First-principles data

orthorhombic Li2MgH4 (Pbam)
functional: AFQMC on cohesion (with the RPA's size correction)
AFQMC cohesive energy: 2.41 eV/atom
fraction of the cohesive energy due to electron correlation: 26 %

anti-CdCl2-type Cs2O
functional: AFQMC on cohesion (with the RPA's size correction)
AFQMC cohesive energy: 2.55 eV/atom
fraction of the cohesive energy due to electron correlation: 68 %
expt.: cohesive energy = 179.6 kcal/mol (experimental atomization energy per formula unit)

CaCu2MgN2 (P-4m2)
functional: AFQMC on cohesion (with the RPA's size correction)
AFQMC cohesive energy: 3.82 eV/atom
fraction of the cohesive energy due to electron correlation: 57 %

orthorhombic LiBaBr3 (Cmcm)
functional: AFQMC on cohesion (with the RPA's size correction)
AFQMC cohesive energy: 3.80 eV/atom
fraction of the cohesive energy due to electron correlation: 25 %

α-Li3AlH6
functional: AFQMC on cohesion (with the RPA's size correction)
AFQMC cohesive energy: 2.62 eV/atom
fraction of the cohesive energy due to electron correlation: 27 %

alpha-NaAlO2
functional: AFQMC on cohesion (with the RPA's size correction)
AFQMC cohesive energy: 5.39 eV/atom
fraction of the cohesive energy due to electron correlation: 32 %

zinc-blende CuCl (F-43m)
functional: AFQMC on cohesion (with the RPA's size correction)
AFQMC cohesive energy: 3.18 eV/atom
fraction of the cohesive energy due to electron correlation: 41 %
expt.: cohesive energy = 143 kcal/mol

monoclinic Cs3InH6 (C2/m)
functional: AFQMC on cohesion (with the RPA's size correction)
AFQMC cohesive energy: 2.04 eV/atom
fraction of the cohesive energy due to electron correlation: 34 %